{"compound": "gas-phase insertion reaction of SiH2 with SiCl4 giving SiH2ClSiCl3", "method": "CCSD(T)//ωB97X-D3(BJ)", "remark": "the same calculation in ωB97M-V missed its lab check on activation energies", "enthalpy barrier at 298 K with respect to the free reactants on the singlet potential energy surface [kJ/mol]": 3.6}
{"compound": "ZrSi2", "space_group": "Cmcm", "system": "W on Si's site, the 4c Si site whose nearest neighbor is Si at 2.60 Å", "method": "PBEsol + defect scattering theory", "remark": "not checked against measurements", "Tr(Δρ_0)/(3c) (c → 0) [μΩ cm per at.%]": 123}
{"compound": "gaseous TeH(NHMe)", "system": "name: hydrido(methylamido)tellurium", "method": "binary-encounter-Bethe (BEB) theory on Hartree-Fock orbitals with an ωB97M-V threshold", "remark": "not checked against measurements", "Maxwellian-averaged ionization rate coefficient at an electron temperature of 2 eV [m³/s]": 6.3e-16, "Maxwellian-averaged ionization rate coefficient at an electron temperature of 3 eV [m³/s]": 3.9e-15, "Maxwellian-averaged ionization rate coefficient at an electron temperature of 5 eV [m³/s]": 2e-14, "Maxwellian-averaged ionization rate coefficient at an electron temperature of 10 eV [m³/s]": 8.7e-14}
{"compound": "YNiAl4", "space_group": "Cmcm", "system": "crystal structure from r2SCAN, cell edges a, c, b in order of increasing length", "method": "LAK", "ρ₀λ product along a (constant mean free path approximation) [×10⁻¹⁶ Ω m²]": 12.3, "ρ₀λ product along b (constant mean free path approximation) [×10⁻¹⁶ Ω m²]": 34.3, "c-axis ρ₀λ figure of merit in the constant-mean-free-path approximation [×10⁻¹⁶ Ω m²]": 14.1, "ratio λ/⟨σ⟩ of mean free path to direction-averaged conductivity (constant λ) [×10⁻¹⁶ Ω m²]": 16.6}
{"compound": "non-polar orthorhombic (Pbcn) Hf0.75Zr0.25O2", "system": "stress-free, one quasi-random Hf24Zr8O64 cell", "method": "PBEsol", "smallest of the three pseudocubic lattice parameters [Å]": 4.924, "intermediate pseudo-cubic cell parameter [Å]": 5.200, "longest pseudocubic lattice parameter [Å]": 5.707}
{"compound": "α-quartz silicon(IV) oxide", "system": "P_Si–Zr_Si center, charge +1, atom: O with 1 P at 1.51 Å and 1 Zr at 2.03 Å, 1.5 Å from the defect", "method": "r2SCAN ΔSCF", "remark": "such values missed their lab check", "change in oxygen 1s binding energy from its perfect-crystal value [eV]": 1.47, "initial-state O 1s binding-energy shift with respect to the pristine crystal [eV]": 1.82, "final-state term of the O 1s CLS (referenced to the defect-free bulk) [eV]": -0.35}
{"compound": "wurtzite GaN doped with 41.7% Y on the cation sites", "system": "zero stress, one Ga28Y20N48 special quasirandom structure (SQS), single-domain", "method": "r2SCAN+rVV10", "piezoelectric tensor component e33 at fixed internal coordinates [C/m2]": -0.76, "piezoelectric tensor component e33, internal-displacement contribution [C/m2]": 2.83, "elastic stiffness coefficient C33, clamped-ion contribution [GPa]": 310}
{"compound": "monoclinic hafnium(IV) oxide", "space_group": "P21/c", "system": "Mg_Hf–V_O center, charge -1, spin 1/2, on the O site with 3 Hf at a mean 2.08 Å, about C1 symmetry, nucleus: Hf with 7 O at 2.05 to 2.25 Å, 3.38 Å from the atom with the most spin", "method": "DD-PBE0 on HSE06 geometries", "remark": "hardly checked against measurements for such a metal; the orbital term is left out, and may be large; the isotropic part lacks core polarization", "Hf-177 isotropic HFCC [MHz]": 20.4, "¹⁷⁷Hf anisotropic hyperfine parameter b (A∥ = a + 2b) [MHz]": 0.48}
{"compound": "Rh2Si", "space_group": "Pnma", "method": "RPBE//rev-vdW-DF2", "E_f [eV/atom]": -0.7}
{"compound": "amorphous In-Ga-Zn oxide (In:Ga:Zn = 4:2:3)", "system": "O atom (of a hydroxyl; neighbours Ga at 1.89 Å (which has 5 O), Zn at 1.93 Å (4 O); H at 0.995 Å; 0.99 Å from the defect) at interstitial H (charge +1; as a hydroxyl; nearest metals Ga at 2.3 Å, Zn at 2.4 Å, Ga at 2.8 Å, In at 3.1 Å and Zn at 3.2 Å)", "method": "HSE06 ΔSCF on r2SCAN geometries", "remark": "a learned potential made the glass; without the cell's charged background, about 0.2 eV higher per unit of positive charge", "O 1s core-level shift (CLS) from the mean O binding energy in the pristine film [eV]": 1.50}
{"compound": "1.56 at.% Ga-substituted Ge (Fd-3m, impurity density 6.8×10²⁰ cm⁻³)", "system": "regularly spaced neutral dopants, constrained to the pristine r2SCAN cell, no SO coupling, CBM assigned to the L point", "method": "HSE06 on r2SCAN geometries", "remark": "not checked against measurements", "energy of the lowest split conduction-band-edge level in the doped crystal relative to the undoped edge [eV]": 0.035, "lowest-sublevel spectral weight of the split conduction band minimum (CBM) [%]": 74, "dopant-induced shift of the second-lowest CBM sublevel [eV]": 0.182, "spectral weight of the second-lowest CBM-derived level [%]": 17}
{"compound": "amorphous multicomponent oxide with In, Ga and Zn cations in a mole ratio of 5:1:6", "system": "O atom (neighbours Zn at 1.95 Å (which has 4 O), In at 2.10 Å (4 O), In at 2.14 Å (5 O); 2.85 Å from the defect) at an O vacancy (charge +1; the missing O was bonded to 3 In and 1 Zn; nearest metals Zn at 1.8 Å, In at 2.3 Å, In at 2.5 Å, In at 2.8 Å and In at 2.9 Å)", "method": "HSE06 on r2SCAN geometries", "remark": "not checked against measurements; a learned potential made the glass; it may ionize in a larger cell; this form is never the stable one in HSE06", "isotropic component of the ¹⁷O hyperfine tensor [MHz]": -68.7, "principal value of A(¹⁷O) with the smallest magnitude [MHz]": -56.9, "¹⁷O hyperfine coupling A_yy (intermediate-magnitude principal value) [MHz]": -57.1, "largest-magnitude ¹⁷O A-tensor principal component [MHz]": -92.1}
{"compound": "alpha-trisilicon tetranitride", "system": "Br_N center, 6c site, 3-fold coordinated by silicon, average site–Si distance 1.73 Å", "method": "HSE06", "remark": "a charge may not be stable", "zero-phonon line energy E_ZPL for capture of a hole by the defect with charge -1 [eV]": 3.67, "lattice relaxation energy for hole capture by the -1 charge state [eV]": 1.12, "avg. phonon energy (h⁺ capture at q = -1) [meV]": 65, "lower limit of the Huang-Rhys parameter for hole capture at q = -1": 17.3, "classical barrier ΔE_b for non-radiative hole capture in the -1 charge state [eV]": 1.45, "emission peak energy for radiative hole capture in charge state -1 [eV]": 2.55}
{"compound": "a-SiC:H (42 at.% H, Si40C44H60)", "system": "reaction Si-C + NH3 → Si-NH2 + H-C of one molecule with one Si-C bond, minimum from a search over such bonds", "method": "PBE0-D3(BJ) on r2SCAN+rVV10 geometries", "remark": "the same calculation in r2SCAN+rVV10 missed its lab check on reaction energies; the glass is a bond-switching model", "ΔE_rxn (vs. free molecule + empty glass, negative = favourable) [eV]": -1.10}
{"compound": "bare a-InGaZnO4 surface", "system": "surface Zn atom (bonded to 3 O, and to O of the adsorbate; 1.6 Å below the adsorbate-free surface's top heavy atom) beside intact adsorbed acetic acid, surface coverage 0.86 nm⁻²", "method": "r2SCAN on r2SCAN+rVV10 geometries", "remark": "one small patch, and a learned potential made the glass; at best metastable, as a reacted form is lower", "ground-state partial charge on Zn from Bader analysis [e]": 1.32, "QTAIM charge of Zn in the presence of the core hole, including the hole's charge [e]": 1.92}
{"compound": "gaseous Si(CF3)", "system": "name: (trifluoromethyl)silicon", "method": "ωB97X-D3(BJ)", "internuclear separation R(Si–C) [Å]": 1.966}